A zirconium-for-silicon substitution complexed with an arsenic-for-silicon substitution (Zr_Si–As_Si) in α-quartz silicon dioxide (charge +1, atom: O with 1 As at 1.66 Å and 1 Zr at 2.02 Å, 1.7 Å from the defect) was studied in PBEsol ΔSCF on r²SCAN geometries (remark: such values missed their lab check), where its core-level O 1s binding-energy shift (relative to the perfect crystal) equals 1.17 eV.
An O atom (of a hydroxyl; neighbours Zn at 2.02 Å (which has 4 O), In at 2.17 Å (5 O), In at 2.32 Å (5 O); H at 0.990 Å; 0.99 Å from the defect) at interstitial H (charge -1; as a hydroxyl; nearest metals In at 2.5 Å, Zn at 2.6 Å, In at 2.6 Å, Ga at 2.8 Å and Zn at 2.8 Å) in a-InGaZnO₄ (cooling rate 3 K/ps) was studied in LAK ΔSCF on r²SCAN geometries (remark: a learned potential made the glass; it may ionize in a larger cell; metals trap two of the electrons, and in HSE06 such forms are almost never as stable as charge +1; without the cell's charged background, about 0.2 eV higher per unit of positive charge), where its core-level O 1s binding-energy shift (relative to its element's mean in the defect-free film) equals 1.85 eV.
An O atom (bonded to 3 Al at 1.73 to 2.01 Å; 1.4 Å from the defect's centre; 2.3 Å into the amorphous Al2O3 from the interface) at an O vacancy with added 2 H (charge +2; 1.4 Å into the amorphous Al2O3 from the interface) in a stack of amorphous InGaZn₄O₇ with an amorphous Al₂O₃ overlayer was studied in HSE06 ΔSCF (remark: atoms' shifts narrowly missed their lab check; one small model of the interface; includes a wider rearrangement of the stack), where its core-level O 1s binding-energy shift (relative to the same atom without the defect) equals 1.71 eV.
A silicon-for-indium substitution complexed with a magnesium-for-indium substitution (Si_In–Mg_In) in bixbyite indium sesquioxide (Ia-3) (charge 0, on the In site with 6 O at 2.13 to 2.23 Å, atom: O with 1 Si at 1.66 Å and 2 In at 2.36 Å, 1.7 Å from the defect) was studied in HSE06 ΔSCF on r²SCAN geometries (remark: such values missed their lab check), where its core-level O 1s binding-energy shift (relative to the perfect crystal) equals 0.19 eV.
Interstitial Ta in α-Al2O3 (R-3c) (charge +3, atom: O with 2 Al at 1.80 to 1.82 Å and 1 Ta at 1.90 Å, 1.9 Å from the defect) was studied in HSE06 ΔSCF on r²SCAN geometries (remark: such values missed their lab check), where its core-level O 1s binding-energy shift (relative to the perfect crystal) equals 0.92 eV.
An O atom (bonded to 3 Si at 1.77 to 1.80 Å; 1.8 Å from the defect's centre; 0.1 Å into the amorphous SiO2 from the interface) at a Si dangling bond (backed by three O) (charge +1; 1.5 Å into the amorphous SiO2 from the interface) in a stack of model structure 2 for the SiO₂-on-Si(001) system was studied in HSE06 ΔSCF (remark: atoms' shifts narrowly missed their lab check; one small model of the interface), where its core-level O 1s binding-energy shift (relative to the same atom without the defect) equals 2.46 eV.
Within HSE06 ΔSCF on r²SCAN+rVV10 geometries, an O atom (in MoO2; bonded to Mo, and to Ti of the surface) of the adsorbed product of the step MoO2Cl* → MoO2* + Cl* (earlier: MoO2Cl2 dissociates at its bond to Cl) on bare, unpassivated (101) surface of the anatase polymorph of TiO₂ (coverage 0.86 per nm²) (remark: not checked against measurements; the product may have lower forms) is found to have a core-level O 1s binding-energy shift (relative to O bonded to Mo in gaseous MoO2Cl2) of -2.55 eV.
An O atom (neighbours Ga at 1.84 Å (which has 4 O), Ga at 1.86 Å (4 O), Zn at 2.02 Å (4 O)) in amorphous Ga-Zn mixed oxide with a molar Ga-to-Zn ratio of 1:1 (defect-free, quenched sample 2) was studied in LAK ΔSCF on r²SCAN geometries (remark: not checked against measurements; a learned potential made the glass), where its core-level O 1s binding-energy shift (relative to its element's mean in the defect-free film) equals 0.25 eV.